Computed values

Calculations on ordered CdAs$_{1.25}$P$_{0.75}$ in P2, no. 3 with r²SCANh (remark: doubtful: it includes the strain energy of another functional's geometry) yield a mixing energy relative to CdAs$_2$ and CdP$_2$ in the I4122 structure of 17.82 meV atom⁻¹.
With r²SCANh, we obtain for ordered CdAs$_{0.75}$P$_{1.25}$ in P2, no. 3 (remark: doubtful: it includes the strain energy of another functional's geometry) a mixing energy relative to CdAs$_2$ and CdP$_2$ in the I4122 structure of 17.80 meV atom⁻¹.